Relaxed structures from a DFT study of these cases:
- the reaction ZrBr3* + F* + HBr(g) → ZrBr4* + HF(g) at a top Zr atom (originally bonded to 6 F; already out on the surface, 6.4 Å from its lattice site) on fluorinated monoclinic ZrO2(-111), with 18.0 F per nm²
- the reaction ZrBr4* → Zr vacancy + ZrBr4(g) at a top Zr atom (originally bonded to 6 F; already out on the surface, 6.4 Å from its lattice site) on fluorinated monoclinic ZrO2(-111), with 18.0 F per nm²
- the reaction Zr* + 4 F* → Zr vacancy + ZrF4(g) at a top Zr atom (originally bonded to 6 F; already out on the surface, 6.4 Å from its lattice site) on fluorinated monoclinic ZrO2(-111), with 18.0 F per nm²
- the reaction Zr* + 4 F* + 4 HBr(g) → Zr vacancy + ZrBr4(g) + 4 HF(g) at a top Zr atom (originally bonded to 6 F; already out on the surface, 6.4 Å from its lattice site) on fluorinated monoclinic ZrO2(-111), with 18.0 F per nm²
- the reaction ZrBr3* + F* + SiBr4(g) → ZrBr4* + SiFBr3(g) at a top Zr atom (originally bonded to 6 F; already out on the surface, 6.4 Å from its lattice site) on fluorinated monoclinic ZrO2(-111), with 18.0 F per nm²
- the reaction Zr* + 4 F* + 4 SiBr4(g) → Zr vacancy + ZrBr4(g) + 4 SiFBr3(g) at a top Zr atom (originally bonded to 6 F; already out on the surface, 6.4 Å from its lattice site) on fluorinated monoclinic ZrO2(-111), with 18.0 F per nm²
- a top Zr atom (originally bonded to 6 F; already out on the surface, 6.4 Å from its lattice site) carrying 3 Br (the surface has 3 F fewer) on fluorinated monoclinic ZrO2(-111), with 18.0 F per nm²
- a top Zr atom (originally bonded to 6 F; already out on the surface, 6.4 Å from its lattice site) carrying 4 Br (the surface has 4 F fewer) on fluorinated monoclinic ZrO2(-111), with 18.0 F per nm²

They can include metastable forms and reference structures, such as a clean host or a free molecule. Learned potentials proposed many of the starting structures, and made any amorphous part.

A slab (Br4F44O48Zr36), relaxed in r2SCAN+rVV10 with the first 48 atoms held:
132
Lattice="11.9703 0 0 -4.9808 11.1149 0 0 0 30" pbc="T T F"
F 9.416 1.998 6.005
F 3.769 5.708 6.004
F -1.879 9.416 6
F 6.556 1.361 6.582
F 0.907 5.067 6.582
F 7.224 8.771 6.582
F 2.499 2.951 6.812
F 8.819 6.657 6.812
F 3.168 10.36 6.813
F -0.054 2.424 6.918
F 6.268 6.127 6.92
F 0.618 9.832 6.919
F 1.662 0.015 7.116
F 7.983 3.722 7.116
F 2.332 7.427 7.116
F 10.669 0.321 7.457
F 5.018 4.027 7.457
F -0.633 7.733 7.457
Zr 9.733 2.516 7.792
Zr 4.082 6.221 7.793
Zr -1.568 9.925 7.79
O 4.276 0.652 7.855
O -1.375 4.358 7.854
O 4.945 8.062 7.856
Zr 6.382 0.217 8.083
Zr 0.73 3.923 8.081
Zr 7.05 7.628 8.082
Zr 3.832 2.529 8.253
Zr -1.818 6.235 8.253
Zr 4.502 9.94 8.254
F 8.421 0.907 8.529
F 2.77 4.612 8.528
F -2.88 8.319 8.529
Zr 0.496 0.382 8.725
Zr 6.815 4.087 8.724
Zr 1.165 7.793 8.724
F 1.828 2.098 8.913
F 8.149 5.802 8.914
F 2.499 9.507 8.915
O 5.924 2.207 8.965
O 0.273 5.912 8.964
O 6.593 9.617 8.966
O -0.662 2.122 9.224
O 5.658 5.827 9.225
O 0.008 9.533 9.225
O 8.57 3.279 9.473
O 2.92 6.984 9.473
O -2.73 10.69 9.473
O 3.821 2.942 10.203
O -1.809 6.676 10.198
O 4.514 10.375 10.209
O 6.644 0.211 10.477
O 0.97 3.886 10.505
O 7.352 7.667 10.55
O 0.236 0.303 10.834
O 6.555 4 10.837
O 0.877 7.733 10.81
Zr 5.553 2.018 11.088
Zr -0.098 5.713 11.128
Zr 6.22 9.433 11.143
O 4.254 0.463 11.34
Zr -0.297 2.35 11.286
Zr 6.035 6.068 11.335
O 4.94 7.869 11.255
Zr 0.372 9.762 11.265
O -1.405 4.141 11.378
O 4.085 5.443 11.54
Zr 2.949 7.235 11.535
O 9.716 1.726 11.596
Zr 8.599 3.542 11.581
O -1.561 9.171 11.627
Zr -2.685 10.99 11.57
Zr 8.426 0.141 11.781
Zr 2.763 3.913 11.801
Zr -2.872 7.574 11.79
O 1.739 1.907 12.148
O 8.084 5.634 12.083
O 1.692 5.689 12.144
O 2.365 9.337 12.094
O 7.272 1.897 12.314
O -3.965 9.427 12.405
O 4.571 3.01 12.644
O -1.191 6.611 12.667
O 5.169 10.33 12.701
F -0.271 2.586 13.4
O 5.953 6.23 13.439
F 0.439 10.219 13.419
O 3.534 7.603 13.562
O 2.688 0.071 13.736
O 8.64 3.661 13.671
O 2.469 3.719 13.933
O -3.232 7.442 13.933
F 0.767 7.749 13.899
O 3.094 11.078 13.977
Zr 7.767 5.437 14.199
Zr 2.28 9.119 14.2
Zr 1.445 1.768 14.271
F 0.16 5.174 14.277
O 0.199 0.139 14.456
Zr 7.589 2.056 14.601
Zr 4.578 3.253 14.588
Zr -1.118 6.968 14.632
F 6.26 8.808 14.571
Zr -3.508 9.471 14.625
O 5.553 1.399 14.748
Zr 5.231 10.784 14.696
F 9.761 1.619 14.814
O 6.47 3.84 14.801
O -1.46 8.943 14.997
Zr 4.816 6.954 15.065
O 3.986 5.142 15.371
F -2.436 5.578 15.423
F 3.967 9.21 15.446
Zr -0.687 10.926 15.366
F 3.229 1.899 15.559
Zr 1.806 5.137 15.553
F 0.901 3.082 15.762
F 6.738 6.26 15.773
F 2.565 7.142 15.75
F 1.106 9.766 15.751
F -2.748 10.813 16.09
F 0.164 6.503 16.208
F 7.911 8.623 16.414
F 7.776 1.82 16.476
F 5.231 7.695 16.951
F 4.546 0.151 17.194
Br 5.723 10.884 17.314
F 2.022 4.736 17.364
Zr 6.812 8.391 18.33
Br 7.813 6.137 18.715
Br -3.395 9.801 19.375
Br 5.079 8.448 20.107

A slab (Br4F44O48Zr36), relaxed in r2SCAN+rVV10 with the first 48 atoms held:
132
Lattice="11.9703 0 0 -4.9808 11.1149 0 0 0 30" pbc="T T F"
F 9.416 1.998 6.005
F 3.769 5.708 6.004
F -1.879 9.416 6
F 6.556 1.361 6.582
F 0.907 5.067 6.582
F 7.224 8.771 6.582
F 2.499 2.951 6.812
F 8.819 6.657 6.812
F 3.168 10.36 6.813
F -0.054 2.424 6.918
F 6.268 6.127 6.92
F 0.618 9.832 6.919
F 1.662 0.015 7.116
F 7.983 3.722 7.116
F 2.332 7.427 7.116
F 10.669 0.321 7.457
F 5.018 4.027 7.457
F -0.633 7.733 7.457
Zr 9.733 2.516 7.792
Zr 4.082 6.221 7.793
Zr -1.568 9.925 7.79
O 4.276 0.652 7.855
O -1.375 4.358 7.854
O 4.945 8.062 7.856
Zr 6.382 0.217 8.083
Zr 0.73 3.923 8.081
Zr 7.05 7.628 8.082
Zr 3.832 2.529 8.253
Zr -1.818 6.235 8.253
Zr 4.502 9.94 8.254
F 8.421 0.907 8.529
F 2.77 4.612 8.528
F -2.88 8.319 8.529
Zr 0.496 0.382 8.725
Zr 6.815 4.087 8.724
Zr 1.165 7.793 8.724
F 1.828 2.098 8.913
F 8.149 5.802 8.914
F 2.499 9.507 8.915
O 5.924 2.207 8.965
O 0.273 5.912 8.964
O 6.593 9.617 8.966
O -0.662 2.122 9.224
O 5.658 5.827 9.225
O 0.008 9.533 9.225
O 8.57 3.279 9.473
O 2.92 6.984 9.473
O -2.73 10.69 9.473
O 3.821 2.946 10.2
O -1.812 6.674 10.201
O 4.518 10.376 10.211
O 6.647 0.213 10.477
O 0.966 3.887 10.501
O 7.356 7.664 10.554
O 0.234 0.301 10.834
O 6.557 4.003 10.838
O 0.875 7.734 10.809
Zr 5.553 2.019 11.086
Zr -0.103 5.715 11.129
Zr 6.225 9.428 11.141
O 4.941 7.867 11.249
O 4.253 0.464 11.327
Zr -0.296 2.349 11.288
Zr 6.036 6.067 11.34
Zr 0.371 9.762 11.261
O -1.404 4.139 11.387
O 4.085 5.443 11.544
Zr 2.95 7.233 11.531
O 9.718 1.723 11.608
Zr 8.597 3.545 11.589
O -1.561 9.171 11.626
Zr -2.686 10.991 11.568
Zr 8.424 0.144 11.777
Zr 2.757 3.914 11.795
Zr -2.872 7.575 11.799
O 1.734 1.911 12.143
O 8.084 5.632 12.1
O 1.688 5.69 12.141
O 2.37 9.338 12.085
O 7.273 1.905 12.309
O -3.964 9.428 12.409
O 4.564 3.009 12.634
O -1.194 6.613 12.673
O 5.18 10.311 12.71
F -0.281 2.554 13.411
O 5.958 6.241 13.443
F 0.452 10.237 13.404
O 3.528 7.597 13.551
O 2.697 0.084 13.717
O 8.651 3.656 13.684
O 2.458 3.719 13.923
O -3.229 7.45 13.95
F 0.758 7.759 13.891
O 3.105 11.094 13.964
Zr 7.76 5.437 14.221
Zr 2.275 9.122 14.184
Zr 1.458 1.769 14.276
F 0.146 5.178 14.28
O 0.21 0.141 14.483
Zr 7.601 2.053 14.609
Zr 4.582 3.265 14.573
Zr -1.128 6.983 14.637
F 6.327 8.788 14.625
Zr -3.485 9.487 14.637
O 5.564 1.407 14.731
Zr 5.249 10.77 14.685
O 6.473 3.838 14.785
F 9.766 1.588 14.944
O -1.441 8.98 14.962
Zr 4.796 6.945 15.065
O 3.969 5.137 15.364
F -2.437 5.572 15.423
F 3.961 9.214 15.405
Zr -0.666 10.952 15.354
Zr 1.792 5.136 15.55
F 3.255 1.935 15.559
F 2.542 7.14 15.729
F 1.118 9.782 15.738
F 0.904 3.079 15.766
F 6.673 6.195 15.809
F -2.733 10.917 16.053
F 0.147 6.512 16.21
F 7.723 1.861 16.493
F 5.739 10.434 16.65
F 5.064 7.698 16.952
Br -3.765 8.411 17.122
F 4.559 0.15 17.189
F 2.003 4.748 17.364
Zr 5.752 9.157 18.443
Br 3.363 9.783 18.805
Br 6.961 11.01 19.58
Br 6.118 7.282 20.032
